We ran DFT (r2SCAN) on Cu_C in CNb (Fm3̄m) and found that its net Bader charge of copper is -0.89 e, its local magnetic moment on Cu is 0.0 Bohr magnetons, its relaxation volume is 8.0 Å³ and its closest Cu-Nb contact is 2.43 Å.
When the addition channel of the gas-phase MoOCl₄ + BH₃ reaction leading to MoH(BH₂O)Cl₄ is calculated with r²SCAN-D4 on a saddle from the learned potential OrbMol-v2 (remark: not checked against measurements; DFT didn't confirm this saddle), the transition-state energy without ZPE or thermal corrections vs. the free reactants (singlet route, step 2 of 2) is -15.3 kJ mol⁻¹.
We ran hybrid DFT (HSE06) on a near-interface Si dangling bond with two C and one N back-bonds at nitrided SiO₂ on 4H-SiC(112̄0) (0.6 Å into the 4H-SiC from interface 2, total charge -1, reaction: Si-H → H in one of that atom's back bonds) (remark: one path at one site in one model; the bonds that change differ from those named; this method missed its lab check) and found that its energy of the transition state relative to the neutral passivated site alone and an electron at the conduction edge of 4H-SiC is 3.05 eV and its energy of the final state relative to the neutral passivated site alone and an electron at the conduction edge of 4H-SiC is 2.72 eV.
We ran B2GP-PLYP-D3(BJ)//ωB97X-D3(BJ) on Cl-atom loss on electron ionization of gaseous MnCl(CO)₄ (products: Mn(CO)₄⁺ + Cl + 2 e⁻) (remark: not checked against measurements; a ground state's spin is unsure) and found that its minimum energy thermochemically required for the reaction at 0 K is 11.69 eV.
When perovskite-phase SrTiO₃ with Ba occupying 4 of the Sr sites in 8 formula units (one quasi-random cell, (001) film at -2% biaxial strain, space group P42mc) is calculated with DFT (LDA) (remark: not checked against measurements; for one orientation of the dopants), the elastic strain energy relative to the stress-free state is 43.0 meV per formula unit and the average in-plane stress (tensile positive) is -6.4 GPa.
When As_Al in wurtzite AlN (charge +1, spin 1/2, about Cs symmetry, nucleus: Al with 4 N at 1.87 to 1.91 Å, 1.91 Å from the atom with the most spin) is calculated with r²SCAN on HSE06 geometries (remark: this charge is never the stable one; the isotropic part lacks core polarization), the ²⁷Al Fermi contact coupling A_iso is -8.15 MHz and the ²⁷Al dipolar hyperfine coupling b (A∥ = a_iso + 2b) is 0.71 MHz.
We ran harmonic transition-state theory on RPBE//rev-vdW-DF2 on dissociation of adsorbed SiCl₂F into SiClF* and Cl* on Si-terminated CoSi₂(111) and found that its log10 of the forward rate constant in s⁻¹ at 200 °C is 8.7, its log10 of the forward rate constant in s⁻¹ at 300 °C is 9.4, its log10 of the forward rate constant in s⁻¹ at 400 °C is 9.9 and its 300 °C reverse rate constant per site at unit coverages, log10(k/s⁻¹) is 11.0.
When an O atom (neighbours Ga at 1.87 Å (which has 4 O), Zn at 1.88 Å (4 O), Ga at 2.07 Å (5 O), Zn at 2.20 Å (4 O)) in underdense amorphous InGaZnO₄ of density 5.53 g/cm³ (pristine, quenched model 2, 1 eV broadening, energies calibrated against the measured ZnO peak) is calculated with LAK with a full core hole on r²SCAN geometries (remark: not checked against measurements; a learned potential made the glass), the O K-edge XAS peak cross-section (1st of 2 peaks) is 1.24 Mb and the maximum cross-section σ_max of O K-edge absorption peak 2 of 2 is 0.54 Mb.
When Al₃Cu₂ (P3̄m1) is calculated with RPBE (remark: not checked against measurements), the unbound Schottky defect formation energy per f.u. is 1.28 eV, the antisite pair formation energy (non-interacting defects) is 1.35 eV, the Cu Frenkel defect formation energy per pair, non-interacting limit is 0.51 eV and the Al Frenkel defect formation energy per pair, non-interacting limit is 1.48 eV.
When the reaction MoCl4* → MoCl3* + Cl* (further dissociation; following MoCl5 → MoCl4* + Cl*; the grafted Mo is bonded to three Cu of the surface) on bare Cu(111) (0.88 nm² cell) is calculated with r²SCAN+rVV10 (remark: the saddle may be that of another motion), the zero-point vibrational energy correction to the barrier height is -0.01 eV.
We ran detailed balance with unit sticking on optB88-vdW//rev-vdW-DF2 on Al(CH3)2Cp adsorbed on Al-terminated γ-TiAl(110) (remark: the same calculation in rev-vdW-DF2 missed its lab check on binding energies; some starts fell apart, so it may be short-lived) and found that its log10(k_des/s⁻¹) at 200 °C is 8.0, its log10(k_des/s⁻¹) at 300 °C is 9.9 and its log10(k_des/s⁻¹) at 400 °C is 11.2.
We ran DFT (r2SCAN) on TiSi2 (Fddd) (C54 structure, axes b < a < c, in biaxial tension in (001), equal strains in the plane, free along its normal) and found that its length of the most stretched Si–Si bond at 10% biaxial strain is 3.045 Å, its length of the most stretched Si–Si bond at 12% biaxial strain is 3.125 Å, its length of the most stretched Si–Si bond at 14% biaxial strain is 3.215 Å, its length of the most stretched Si–Si bond at 16% biaxial strain is 3.304 Å, its length of the most stretched Si–Si bond at 18% biaxial strain is 3.388 Å and its length of the most stretched Si–Si bond at 20% biaxial strain is 3.472 Å.